First-principles data

At the r2SCAN level, an O atom (of a hydroxyl; neighbours Zn at 1.96 Å (which has 4 O), In at 2.22 Å (5 O); H at 0.963 Å; 0.96 Å from the defect) at interstitial H (charge -1; as a hydroxyl; nearest metals Zn at 2.4 Å, In at 2.7 Å, Ga at 3.0 Å, Zn at 3.4 Å and Zn at 4.0 Å) in reduced-density amorphous InGaZnO4 (ρ = 4.75 g cm⁻³) (remark: such values missed their lab check; a learned potential made the glass; metals trap two of the electrons, and in HSE06 such forms are almost never as stable as charge +1; includes a lasting rearrangement of the glass) shows a C_Q(¹⁷O) of -7.32 MHz and an electric-field-gradient (EFG) asymmetry η of 0.50. According to r2SCAN, an O atom (bonded to 1 In and 3 Zn; 3.51 Å from the defect) at interstitial H (charge -1; as a hydroxyl; nearest metals Zn at 2.4 Å, Zn at 2.4 Å, Zn at 2.5 Å, In at 2.7 Å and In at 3.0 Å) in indium zinc oxide (amorphous, 1 In per 1 Zn) (remark: such values missed their lab check; a learned potential made the glass; it may ionize in a larger cell; metals trap two of the electrons, and in HSE06 such forms are almost never as stable as charge +1) has a C_Q(¹⁷O) of 3.38 MHz and an electric-field-gradient (EFG) asymmetry η of 0.37. According to r2SCAN with semicore states, an O atom (bonded to 3 In and 1 Ga at 1.95 to 2.22 Å) in amorphous In-Ga-Zn-O (In:Ga:Zn = 1:2:1) (defect-free, quenched sample 3) (remark: such values missed their lab check; a learned potential made the glass) has a C_Q(¹⁷O) of 1.58 MHz. According to HSE06 on r2SCAN geometries, an O atom (bonded to 2 In, 1 Ga and 1 Zn; 3.42 Å from the defect) at an O vacancy holding one H (charge -1; as H on metal; the missing O was bonded to 3 Ga; nearest metals Ga at 1.4 Å, In at 2.1 Å, Zn at 2.4 Å, Ga at 3.3 Å and Ga at 3.4 Å) in amorphous In-Ga-Zn-O (In:Ga:Zn = 1:3:2) (remark: such values missed their lab check; a learned potential made the glass; metals trap two of the electrons, and in HSE06 such forms are almost never as stable as charge +1) has a C_Q(¹⁷O) of -2.06 MHz.